First-principles data

diamond cubic silicon (Fd-3m, #227), substitutional Au dopant paired with interstitial vanadium, charge +2, spin 1, about C2v symmetry, nucleus: Au with 4 Si at 2.42 to 2.48 Å and 1 V at 2.75 Å, part of the defect, 2.75 Å from the atom with the most spin by r2SCAN on HSE06 geometries -> atomic spin population (Voronoi partitioning) -0.093 electrons